Simulation summary

DFT-r2SCAN predicts that CoIrMnGe (F$\bar{4}$3m, cubic) (at 12 GPa) has a cell volume per atom of 12.4 A^3/atom. r2SCAN+rVV10 gives TiZrS$_{4}$ (P$\bar{3}$m1, trigonal) (-0.75% biaxial strain in the (0001) plane) an elastic strain energy of 1.429 meV per atom and an average in-plane stress (σ$_{xx}$ + σ$_{yy}$)/2 (tensile > 0) of -1.369 GPa. r2SCAN+D3(BJ) predicts that Br3F (Cmc21) has a cell volume per atom of 27.7 A^3/atom. DFT-PBEsol predicts that CdLiRbO$_{2}$ (C2/m, monoclinic) (+1% biaxial strain in the (001) plane) has a cell volume per atom of 16.2 A^3/atom.